First-principles data

Compound & System & Theory & Remark & Shortest bond length Mo-Mo [Å] & Longest bond length Mo-Mo [Å] & Bond length Mo-Cl (to the adsorbate) [Å] & Bond length Mo-Hf (to the adsorbate) [Å] \\
\hline
adsorbate-free Mo (110) facet & surface Mo atom (bonded to 10 Mo, and to Cl and Hf of the adsorbate; 0.1 Å below the adsorbate-free surface's top heavy atom) beside reacted HfCp2Cl2 (split into C10H9ClHf (on Mo), H (on Mo) and Cl (on Mo)), surface coverage 0.89 nm⁻² & r²SCAN+rVV10 & other products may be lower & 2.57 & 3.23 & 2.66 & 2.84 \\